Computed values

HSE06 predicts that Al incorporated on the Si sublattice in quartz (silicon(IV) oxide) (#154) (charge 0, spin 1/2, about C1 symmetry, nucleus: O with 2 Si at 1.60 to 1.62 Å, 2.57 Å from the atom with the most spin) (remark: HSE06, which gave the structure, may spread the hole too far) has an isotropic part of the ¹⁷O hyperfine tensor of -2.70 MHz, a ¹⁷O anisotropic HFCC A_aniso (A∥ = A_iso + 2A_aniso) of -13.0 MHz, a ¹⁷O CQ of -5.17 MHz, a quadrupole asymmetry parameter of 0.59, a net unpaired spin inside the atomic Voronoi polyhedron of 0.071 electrons and a spin-up minus spin-down s occupation in the atom's PAW sphere of 0.001 electrons.